Q: What does rev-vdW-DF2//r2SCAN+rVV10 give for Ni(100) + 16.7 N/nm² (adsorbed on the bare surface) (0.96 nm² cell) (remark: a rebuilt layer, which a real surface needn't reach; its electronic state is in doubt; r2SCAN+rVV10 missed its lab check on level shifts)?
A: The WF is 5.30 eV and the change in surface work function compared with the surface before modification is 0.11 eV.

Q: What does r2SCAN+rVV10 give for Ag lattice-matched in-plane to an Nb(100) substrate (2 monolayers)?
A: The WF is 3.82 eV, the shortest interfacial bond length to substrate Nb is 2.89 Å, the average Bader charge of the first-layer atoms is -0.44 e, the absolute Hirshfeld spin moment per atom of the top layer is 0.00 Bohr magnetons and the surface-layer d-band centre with respect to the Fermi level is -4.36 eV.

Task: estimate the RPBE on rescaled r2SCAN geometries result for a free-standing 0.61 nm diameter [100] nanowire of Cu (Fm-3m) (9 atoms per repeat) (remark: this method missed its lab check on elements' work functions).
Answer: work function Φ 4.09 eV

Q: What does r²SCAN give for a free-standing 0.63 nm diameter [001] nanowire of MoSi2 (I4/mmm) (18 atoms per repeat, as Mo6Si12) (remark: this method missed its lab check on elements' work functions)?
A: The work function Φ is 4.46 eV.